Computed values

AuCu3Sn4 (P2/m) | r2SCAN meta-GGA | electronic DOS in a window of about ±0.2 eV centered on the Fermi energy 0.300 states/eV per atom
VSr2ScO6 (P4/mmm), pressure: 6 GPa | r2SCAN meta-GGA | electronic DOS in a window of about ±0.2 eV centered on the Fermi energy 0.119 states/eV per atom
Ni3Ta (Pmmn), uniaxial [010] strain of -2.4% | DFT (PBE) | electronic DOS in a window of about ±0.2 eV centered on the Fermi energy 0.605 states/eV per atom | total energy per atom referenced to zero strain 7.345 meV per atom | uniaxial normal stress (compression negative) -8.084 GPa
Ge2Fe2O5 (P-3m1) | rev-vdW-DF2 | electronic DOS in a window of about ±0.2 eV centered on the Fermi energy 0.633 states/eV per atom | DOS spin polarization near E_F -36.05 % | highest spin moment of any atom 3.134 μ_B
HfWS3Te (P3m1), pressure: 1 GPa | DFT-LDA | electronic DOS in a window of about ±0.2 eV centered on the Fermi energy 0.426 states/eV per atom
NbTiSi2 (Cmmm), (001) in-plane biaxial strain of -1.2% | LAK | electronic DOS in a window of about ±0.2 eV centered on the Fermi energy 0.450 states/eV per atom | total energy per atom referenced to zero strain 3.731 meV per atom | average in-plane stress (tensile positive) -2.674 GPa
V2TiHfN4 (P2/m) | SCAN | electronic DOS in a window of about ±0.2 eV centered on the Fermi energy 0.498 states/eV per atom
In3Ni2 (P-3m1), pressure: 3 GPa | r2SCAN meta-GGA | electronic DOS in a window of about ±0.2 eV centered on the Fermi energy 0.295 states/eV per atom
NiPdPt2Ge4 (Pm), uniaxial [001] strain of -4.5% | r2SCAN meta-GGA | electronic DOS in a window of about ±0.2 eV centered on the Fermi energy 0.236 states/eV per atom
NbBiSe4 (P-6m2) | optB88-vdW | electronic DOS in a window of about ±0.2 eV centered on the Fermi energy 0.925 states/eV per atom
Ru2LaKSe6 (P4/mmm) | r2SCAN meta-GGA | electronic DOS in a window of about ±0.2 eV centered on the Fermi energy 0.550 states/eV per atom | DOS spin polarization near E_F -20.80 % | highest spin moment of any atom 1.311 μ_B
PdNi (R-3m) | r2SCAN meta-GGA | electronic DOS in a window of about ±0.2 eV centered on the Fermi energy 0.557 states/eV per atom | mean magnitude of the group velocity on the Fermi surface 5.041 10⁵ m/s | DOS spin polarization near E_F -48.59 % | highest spin moment of any atom 1.006 μ_B
Hf3Nb2N5 (R-3m), +0.5% uniaxial strain along [1-100] | r2SCAN meta-GGA | electronic DOS in a window of about ±0.2 eV centered on the Fermi energy 0.338 states/eV per atom | total energy per atom referenced to zero strain 0.322 meV per atom | uniaxial normal stress (compression negative) 1.819 GPa
NiHf3Si4 (Pm) | DFT (PBEsol) | electronic DOS in a window of about ±0.2 eV centered on the Fermi energy 0.461 states/eV per atom
CsCl-type PtSc | DFT (PBEsol) | electronic DOS in a window of about ±0.2 eV centered on the Fermi energy 0.624 states/eV per atom | mean magnitude of the group velocity on the Fermi surface 6.942 10⁵ m/s
Ca3Hg2 (P4/mbm), +0.75% biaxial strain in the (110) plane | PBE+D3(BJ) | electronic DOS in a window of about ±0.2 eV centered on the Fermi energy 0.786 states/eV per atom
NiFe2 (Cmme) | DFT (PBEsol) | electronic DOS in a window of about ±0.2 eV centered on the Fermi energy 1.076 states/eV per atom | DOS spin polarization near E_F 1.18 % | highest spin moment of any atom 2.364 μ_B
SnPbBa2O6 (P4/mmm), (001) in-plane biaxial strain of -1% | DFT (PBEsol) (remark: doubtful) | electronic DOS in a window of about ±0.2 eV centered on the Fermi energy 0.037 states/eV per atom
Re2YSiC (Cmcm), (001) in-plane biaxial strain of -1% | DFT (PBE) | electronic DOS in a window of about ±0.2 eV centered on the Fermi energy 0.450 states/eV per atom | total energy per atom referenced to zero strain 3.402 meV per atom | average in-plane stress (tensile positive) -3.410 GPa
cubic BaPbO3 (Pm-3m) | AM05 (remark: doubtful) | electronic DOS in a window of about ±0.2 eV centered on the Fermi energy 0.164 states/eV per atom
Sn4C3Ge (P3m1) | rev-vdW-DF2 | electronic DOS in a window of about ±0.2 eV centered on the Fermi energy 0.214 states/eV per atom
TiY3O6 (P-62m), (0001) in-plane biaxial strain of +2.25% | DFT-LDA | electronic DOS in a window of about ±0.2 eV centered on the Fermi energy 0.442 states/eV per atom | DOS spin polarization near E_F 62.61 % | highest spin moment of any atom 0.624 μ_B
TaBiPb2O6 (P4/mmm) | revPBE | electronic DOS in a window of about ±0.2 eV centered on the Fermi energy 0.150 states/eV per atom
W2CoNi (Pmmm) | DFT (PBE) | electronic DOS in a window of about ±0.2 eV centered on the Fermi energy 0.735 states/eV per atom | mean magnitude of the group velocity on the Fermi surface 3.746 10⁵ m/s
Fe3CrSi4 (R3) | DFT (PBE) | electronic DOS in a window of about ±0.2 eV centered on the Fermi energy 0.690 states/eV per atom | DOS spin polarization near E_F -17.35 % | highest spin moment of any atom 0.902 μ_B
MoGeSi (Cmmm), -1.2% uniaxial strain along [001] | DFT (PBE) | electronic DOS in a window of about ±0.2 eV centered on the Fermi energy 0.154 states/eV per atom | total energy per atom referenced to zero strain 2.621 meV per atom | uniaxial normal stress (compression negative) -4.719 GPa
MgCu2-type Zn2Zr, pressure: 7.5 GPa | DFT-LDA | electronic DOS in a window of about ±0.2 eV centered on the Fermi energy 1.179 states/eV per atom
NbMoHfN3 (Imm2), pressure: 16 GPa | DFT (PBEsol) | electronic DOS in a window of about ±0.2 eV centered on the Fermi energy 0.385 states/eV per atom
Co2InSb (C2/m) | DFT (PBEsol) | electronic DOS in a window of about ±0.2 eV centered on the Fermi energy 0.752 states/eV per atom
NiPtZr2Si4 (Pm), (001) in-plane biaxial strain of +1% | DFT (PBE) | electronic DOS in a window of about ±0.2 eV centered on the Fermi energy 0.307 states/eV per atom | total energy per atom referenced to zero strain 2.063 meV per atom | average in-plane stress (tensile positive) 2.151 GPa
WCrN2 (Pmm2), uniaxial [010] strain of -2% | DFT (PBEsol) | electronic DOS in a window of about ±0.2 eV centered on the Fermi energy 0.603 states/eV per atom | mean magnitude of the group velocity on the Fermi surface 3.422 10⁵ m/s | total energy per atom referenced to zero strain 7.739 meV per atom | uniaxial normal stress (compression negative) -13.79 GPa
GaTi2C MAX phase (P6_3/mmc) | DFT (PBE) | electronic DOS in a window of about ±0.2 eV centered on the Fermi energy 0.343 states/eV per atom